DFT results

Compound  Symmetry  Case  Functional  Remark  Result
bixbyite In2O3  -  hafnium at the indium position adjacent to a vacancy on the indium sublattice (Hf_In–V_In)  DFT-HSE06  Hf_In–v_In(+2) can rearrange into a lower defect; the host may rearrange around Hf_In–v_In(+2); v_In(+2) can rearrange into a lower defect; the host may rearrange around v_In(+2)  pair binding energy (Fermi level at the host's own trapped hole's level, > 0 is attractive) -0.25 eV
Zn3GaAlSe6(11-20)  R3, No. 146  terminated by Zn2Se2 (out of Zn2Se3) over GaAlSe3, from the bulk band edges  DFT-HSE06  -  ionization energy 6.35 eV